Calculated properties

Formula & Space group & Case & Functional & Remark & Result \\
\hline
Nb-W-Ru-Cu compound NbWRuCu & Pmm2, #25 & - & r²SCAN+SOC & - & density of states within about 0.2 eV of the Fermi energy 0.734 states/eV per atom; average Fermi velocity 3.542 10⁵ m/s \\
AgInC4N4 & P-43m & at 1.5 GPa & r2SCAN & - & lowest ω_opt(Γ) (< 0 if imaginary) -51.69 1/cm; relative permittivity εr (electronic contribution, averaged over directions) 2.249; orientationally averaged refractive index in the long-wavelength limit 1.500; extraordinary minus ordinary refractive index 0.000 \\
Zr-Mo-Au compound Zr2MoAu & P4/mmm, #123 & - & PBEsol & without LO-TO splitting & maximum zone-center phonon frequency (no LO-TO splitting) 228 1/cm \\
ordered Si0.5Ge0.5 & P3m1, #156 & (0001) biaxial strain, ε = +1.5% & HSE06 & - & calculated lowest direct bandgap 1.055 eV; total energy per atom referenced to zero strain 6.181 meV/atom; average in-plane stress (tensile positive) 3.007 GPa \\
silver calcium tin chloride (Ag2CaSnCl6) & R3, #146 & - & HSE06 & doubtful & electron band mass 4.27 m0 \\
ordered CdS0.8Se0.2 & R3m, #160 & external pressure of 2 GPa & LDA & - & calculated band gap Eg 0.6 eV \\
titanium niobium aluminum carbide (TiNbAlC) & P-3m1, #164 & - & r2SCAN & - & density of states within about 0.2 eV of the Fermi energy 0.285 states/eV per atom; relative energy vs. the P-6m2 polymorph 24.80 meV/atom \\
ordered CdS0.5Se0.5 & I-42d, #122 & - & r2SCAN & - & ΔHf -0.8 eV atom⁻¹ \\
iridium boride (Ir2B) & Pnnm, #58 & - & PBEsol & - & cell volume per atom 12 Å3/atom \\
Mg-Ta-Cu compound Mg2TaCu & I4/mmm, #139 & - & EAM (force field) & - & cell volume per atom 18 Å3/atom \\
ordered Zn1.5Cd0.5OS & C2, #5 & - & HSE06 & - & cell volume per atom 17 Å3/atom \\
double perovskite Ba2ErBiO6 & - & at the lattice parameters of Ba2ErSbO6 & sX-LDA & doubtful: the run may have ended in a false, metastable or unconverged electronic or spin state & max. atomic spin moment ms 3.622 μB \\
Ca-Au-In compound CaAu2In & Fm-3m, #225 & - & r2SCAN & - & length of lattice vector a 6.984 Å; ρ_calc 10.70 g/cm³; avg. NN distance rNN 3.024 Å \\
ordered Hg0.25Zn0.75Te0.75S0.25 & Cm, #8 & - & r2SCAN & - & directional harmonic mean hole mass ⟨1/mh*⟩⁻¹ 0.247 m0; mixing energy relative to HgZn3S4 and HgZn3Te4 in the Cm structure 40.94 meV/atom \\
Y-Pd-Ag compound Y2PdAg & P4/mmm, #123 & - & r²SCAN+SOC & doubtful & average Fermi velocity 5.184 10⁵ m/s \\
Cs2PbSe2O8 & R-3m & - & MACE-MPA-0 (machine-learned potential) & - & incompressibility 19 GPa \\